SnLaBiPbO6 in R3 by MACE-MPA-0+D3(BJ) (machine-learned potential) (remark: doubtful: the cell and its end members may not have kept one structure) → mixing enthalpy with respect to R3 SnBi2PbO6 and R3 SnLa2PbO6 5.123 meV/atom